First-principles data

r²SCAN predicts that the CaSi/Cd2SeTe (110) contact has an interface energy of -1.20 J/m².

r²SCAN predicts that the Na/AlGaAs2 (001) contact has an interface energy of -0.586 J/m².

r²SCAN predicts that the Y3Ge5/BeTe (110) contact has an interface energy of -0.358 J/m².

r²SCAN predicts that the Mo/AlGaAs2 (001) contact has an interface energy of 1.48 J/m².

r²SCAN predicts that Ta on InAlAs2(001) has an interface energy of 0.266 J/m².

r²SCAN predicts that Mg on InP(110) has an interface energy of -0.480 J/m².

r²SCAN predicts that the AuGa2/Cd2SeTe (001) contact has an interface energy of 0.595 J/m².

r²SCAN gives Er on Cd2SeTe(001) an interface energy of -2.79 J/m².

r²SCAN gives the Au/CdSe (000-1) contact an interface energy of 0.561 J/m².

r²SCAN predicts that the Li/BeTe (001) contact has an interface energy of -2.70 J/m².

r²SCAN gives In on CdSe(0001) an interface energy of -0.0670 J/m².

r²SCAN predicts that the Ir/InGaAs2 (001) contact has an interface energy of 1.10 J/m².